First-principles data

| formula | space group | system | theory | result | observed |
|---|---|---|---|---|---|
| 6H-ZnS | - | (10-10) slab, 11.1 Å thick | HSE06@PBE | electron affinity 3.91 eV | ZnS (zincblende, F-43m): electron affinity 3.9 eV |
| As2 Be1 Ge2 P2 Zn1 | C2 | - | PBE+D3 | volume 20.2 Å³ per atom | - |